Simulation summary

## MnRh2In (space group P4/mmm), +1% biaxial strain in the (001) plane
r²SCAN results
net magnetic moment μ: 1.2 μ_B/atom